Simulation summary

clean (10-10)-oriented AlN surface, reaction H2O(g) → OH* + H* (dissociative adsorption; OH goes to the Al atom and H to the N atom) at two bonded surface atoms (bare Al and bare N), in-plane supercell area 1.23 nm² by rev-vdW-DF2//r2SCAN+rVV10 (remark: not checked against measurements) => reaction energy relative to the separated reactants -2.95 eV
otherwise H-covered GaN(0001), reaction NH2* + H* → NH3(g) (recombinative desorption) at two neighbouring top atoms (Al-NH2 and Ga-H), H on three top atoms in four, 1.05 nm² cell by HSE06-D3(BJ)//r2SCAN+rVV10 (remark: not checked against measurements) => reaction energy to the separated products 3.16 eV, ΔEr to the adsorbed product state, prior to desorption 0.96 eV, energy cost of desorbing the gaseous product from the surface 2.20 eV
the reaction CH3C(O)CHC(CH2)O* → CH2C(O)CHC(CH2)O* + H* on Co(0001) by RPBE//rev-vdW-DF2 (remark: not checked against measurements) => surface reaction energy ΔE, each adsorbate in its own cell 0.14 eV
amorphous HfO2 with 6.7 OH/nm², reaction [C2H5O]* + MoCl5 → Cl* + [C2H5O]MoCl4 at a full inhibitor layer of ethanol (bound by EtOH + OH* → C2H5O* + H2O; 5.9 per nm²), in-plane cell area 1.19 nm² by HSE06-D3(BJ)//r2SCAN+rVV10 (remark: not checked against measurements; one patch of a glass that a learned potential made) => energy change of reaction from isolated reactants to adsorbed products -1.60 eV, ΔE, separated reactants → separated products -0.66 eV
WOF4(a) + BH2(a) → WOF3(a) + BH2F(a) on a W(110) surface by r2SCAN+rVV10//rev-vdW-DF2 (remark: this method puts whole depositions too far uphill) => surface reaction energy ΔE, each adsorbate in its own cell -0.46 eV
Cl-terminated Si(111) with one Cl per top-layer Si atom, etch step (*Si)2SiCl2 + F2(g) → (*Si)SiCl2F + *SiF (F2 breaking the Si-Si back bond; once the site has reacted with 1 Cl2), 1.15 nm² slab cell by HSE06-D3(BJ)//r2SCAN+rVV10 (remark: not checked against measurements; an adsorbed atom starts beneath the surface; includes the strain of a crowded layer; other bonds change too) => reaction energy from the separated reactants to the product -7.16 eV
MoCl4(a) + BH2(a) → MoCl3(a) + BH2Cl(a) on a Mo(111) surface by r2SCAN+rVV10//rev-vdW-DF2 (remark: this method puts whole depositions too far uphill) => surface reaction energy ΔE, each adsorbate in its own cell -0.96 eV
NH2* dissociation to NH* + H* at the (0001) surface of ruthenium by optB88-vdW//rev-vdW-DF2 (remark: not checked against measurements) => surface reaction energy ΔE, each adsorbate in its own cell -0.62 eV
elementary step Ta(NH3)Cl* → Ta(NH2)Cl* + H* on the N-terminated (10-11) surface of ε-phase TaN by rev-vdW-DF2 (remark: this method puts whole depositions too far uphill) => surface reaction energy ΔE, each adsorbate in its own cell -1.57 eV
reaction IrCp(CO)2* → Ir(cyclo[CCHCHCHCH])(CO)2* + H* on Ir(111) by rev-vdW-DF2 (remark: this method puts whole depositions too far uphill) => surface reaction energy ΔE, each adsorbate in its own cell -0.34 eV
the reaction MoO2Cl* → MoOCl* + O* on Si-terminated tetragonal MoSi2(112) by r2SCAN+rVV10//rev-vdW-DF2 (remark: this method puts whole depositions too far uphill; the surface itself rearranges) => surface reaction energy ΔE, each adsorbate in its own cell -0.14 eV
SiFI2* → SiFI* + I* on the Si/Ti-terminated C54-TiSi2(131) surface (lattice parameters a < b < c) by optB88-vdW//rev-vdW-DF2 (remark: not checked against measurements) => surface reaction energy ΔE, each adsorbate in its own cell -0.73 eV